Co2IrAl3 (space group P4/mmm); MACE-MPA-0 (machine-learned potential); lowest ω_opt(Γ) (< 0 if imaginary): 112.5 cm⁻¹
Hf3InN (space group Pm-3m); DFT (PBEsol); lowest ω_opt(Γ) (< 0 if imaginary): 97.52 cm⁻¹
Mg2VN3 (space group C2/c); DFT (PBEsol); lowest ω_opt(Γ) (< 0 if imaginary): -241.4 cm⁻¹
InGaO3 II, sheared by +1.5% between the [0001] and [11-20] axes; r2SCAN+D4; lowest ω_opt(Γ) (< 0 if imaginary): 87.13 cm⁻¹; orientationally averaged electronic relative permittivity εr,∞: 4.072; n∞ (orientational average): 2.018